Computed values

Q: What does r²SCAN give for the (10-14) face of calcite-type indium borate?
A: The ionization potential (IP) is 7.12 eV.

Q: What does r²SCAN give for the (010) face of Zn2HfTiN4 in Pc?
A: The ionization potential (IP) is 4.39 eV.

Q: What does r²SCAN give for the (102) face of HgAl2SiSb4 in I-42m?
A: The ionization potential (IP) is 4.93 eV.

Task: estimate the r²SCAN result for the (100) surface of CaZr(AsO4)2 in I-4m2.
Answer: ionization potential (IP) 7.75 eV

Q: What does r²SCAN+U give for the (031) face of MgNiMnF6 in P21/c?
A: The ionization potential (IP) is 6.49 eV.

Q: What does r²SCAN give for the (310) face of La2SiP2O2 in Ibam?
A: The ionization potential (IP) is 4.01 eV.

Task: estimate the r²SCAN+rVV10 result for the (0001) face of ordered W0.5Mo0.5S2 in P-3m1.
Answer: ionization potential (IP) 5.48 eV

Task: estimate the r²SCAN+rVV10 result for the (11-20) face of NaSiN in R3m.
Answer: ionization potential (IP) 2.38 eV

Q: What does r²SCAN+rVV10 give for the (11-20) face of Cu2Be13Te14 in P3m1?
A: The ionization potential (IP) is 4.93 eV.

Q: What does r²SCAN give for the (110) face of HgP2 in Pna21?
A: The ionization potential (IP) is 5.02 eV.

Q: What does r²SCAN+rVV10 give for the (001) face of BaB2Se6 in Cmce?
A: The ionization potential (IP) is 5.81 eV.

Task: estimate the r²SCAN result for the (001) face of V2SiO5 in P-1.
Answer: ionization potential (IP) 4.84 eV

Task: estimate the r²SCAN result for the (102) face of Ga4Bi3As in I-42m.
Answer: ionization potential (IP) 4.35 eV

Q: What does r²SCAN+D4 give for the (101) surface of GeClF in Pnma?
A: The ionization potential (IP) is 6.88 eV.

Task: estimate the r²SCAN result for the (10-14) face of MgSi(BO3)2 in R-3.
Answer: ionization potential (IP) 7.56 eV

Q: What does r²SCAN+U give for the (110) face of Ca2WO5 in Pna21?
A: The ionization potential (IP) is 5.86 eV.